Simulation summary

| crystal | system | method | remark | result |
|---|---|---|---|---|
| α-cristobalite SiO₂(101) at a hydroxyl coverage of 4.9 nm⁻² (one OH per silanol Si) | reaction Mg-O-H* + TiCl4 → Mg-O-TiCl3* + HCl (next cycle's ligand exchange; following O-H* + MgCp2 → O-Mg(C5H5)* + CpH and then O-Mg(C5H5)* + H2O → O-Mg(OH)* + CpH; the grafted Mg is bonded to two O and one OH of the surface), calculated in a cell of 1.63 square nanometers | r²SCAN+rVV10 | includes a rearrangement of the surface; other bonds change too; the reference surface relaxed to a lower form; the starting fragment isn't quite the equation's | ZPE contribution to the adsorption energy of the intact reactant -0.04 eV |
| monoclinic hafnium dioxide | nitrogen-vacancy pair (NO–VO), at O sites with 4 Hf neighbors (average 2.20 Å) and 3 Hf neighbors (average 2.08 Å), spin moment 0 μB in the +1 charge state and 1 μB in the 0 charge state | HISS | such barriers missed their lab check, and real ones can be far lower | classical electron trapping barrier from configuration-coordinate potential energy curves, defect charge +1 before capture 0.10 eV; ΔEb for e⁻ capture (Marcus), initial charge state +1 0.08 eV |
| nitrogen on the silicon site near the SiO₂/silicon(001) interface | site bonded to 2 O + 2 Si, 1.5 Å into Si from interface 2 | HSE06 | one site in one model; one charge is only metastable; a nearby site is lower; a lower state of another sort isn't counted; includes a wider rearrangement of the stack; its rebonding leaves an atom further out short of a bond; this method missed its lab check | thermodynamic charge-state transition energy (-1/-3) measured from the valence band top of amorphous SiO₂ 6.62 eV; EC − Et (-1/-3, a-SiO₂) 0.86 eV |
| O interstitial near the amorphous HfO₂/amorphous SiO₂ interface | host a-HfO₂, depth from interface 2: 3.4 Å, bonded neighbors: 2 O at q = +2, 4 Hf at q = -2 | TASK | one site in one model; shallow levels aren't counted; includes a wider rearrangement of the stack; the defect moves or rebonds away from this site | thermodynamically stable charge state with EF at the valence band maximum of amorphous HfO₂ 0.00 e; stable charge state with the Fermi level at the conduction band minimum of a-HfO₂ -2 e |